crystal; space group; system; functional; result
MgGeZn2O4; P3m1; -; DFT (PBE); "crystal density 4.540 g/cm^3; mean nearest-neighbour distance 2.018 Å; lattice parameter a 3.321 Å; c 11.17 Å; mean bond length between the Ge site and its 4 nearest neighbours 2.239 Å"
HfCrN2; P-3m1; -; DFT (PBEsol); "crystal density 10.39 g/cm^3; mean nearest-neighbour distance 2.147 Å; lattice parameter a 3.011 Å; c 5.262 Å; mean bond length between the Cr site and its 6 nearest neighbours 2.111 Å"
Ni6Si2Ge; P-6; P = 5 GPa; DFT (PBEsol); "crystal density 8.272 g/cm^3; mean nearest-neighbour distance 2.315 Å; minimum distance from Ni to its nearest neighbors 2.273 Å; volume change -2.495 %"
In5PAs2Sb2; Cm; -; DFT (PBE); "crystal density 5.258 g/cm^3; mean nearest-neighbour distance 2.686 Å; lattice parameter a 23.22 Å; cell length b 4.470 Å; c 6.314 Å; conventional unit-cell parameter β 105.8 degrees"